Task: estimate the HSE06 result for oxygen vacancy near the a-Al<sub>2</sub>O<sub>3</sub>/a-SiO<sub>2</sub> interface (4.1 Å from interface 2 in a-Al<sub>2</sub>O<sub>3</sub>, coordinated by 3 Al) (remark: one site in one model; includes a wider rearrangement of the stack; not converged with the cell's size; an unsure charge correction; a lower structure may be missing; this method missed its lab check).
Answer: (+2/0) charge transition level above the a-Al<sub>2</sub>O<sub>3</sub> VBM 4.22 eV, energy from the +2/0 transition level up to the amorphous Al<sub>2</sub>O<sub>3</sub> CBM 1.22 eV, (+2/0) charge transition level above the a-SiO<sub>2</sub> VBM 4.71 eV and energy from the +2/0 transition level up to the amorphous SiO<sub>2</sub> CBM 2.77 eV